r²SCAN+rVV10 predicts that RbKBe2O3 (#62) has a shear modulus of 20 GPa and a Young's modulus of 54 GPa.
DFT (r2SCAN) predicts that ZnMn3O4 (#4) has a shear modulus of 26 GPa and a Young's modulus of 73 GPa.
DFT (r2SCAN) gives KSi2As2 (#12) a shear modulus of 27 GPa and a Young's modulus of 66 GPa.
DFT (r2SCAN) predicts that Ba2Pt9Ag2Cd6 (R-3m) has a shear modulus of 43 GPa and a Young's modulus of 114 GPa.
DFT (r2SCAN) gives TaPt2Zn (#123) a shear modulus of 97.6 GPa and a Young's modulus of 255 GPa.
DFT (r2SCAN) gives GdPS (#62) a shear modulus of 60 GPa and a Young's modulus of 148 GPa.
DFT (r2SCAN) gives LaZnGa (#62) a shear modulus of 43 GPa and a Young's modulus of 104 GPa.
DFT (PBE) predicts that TbCoH3 (#221) has a shear modulus of 37 GPa and a Young's modulus of 101 GPa.
DFT (r2SCAN) gives CuAgZn2 (#225) a shear modulus of 25 GPa and a Young's modulus of 69 GPa.
DFT (r2SCAN) gives HfCo3B2 (P6/mmm) a shear modulus of 176 GPa and a Young's modulus of 435 GPa.
r²SCAN+rVV10 predicts that TlUS3 (#62) has a shear modulus of 15.6 GPa and a Young's modulus of 40.1 GPa.
DFT (r2SCAN) gives Ti2OsIr5B (P4/nmm) a shear modulus of 176 GPa and a Young's modulus of 446 GPa.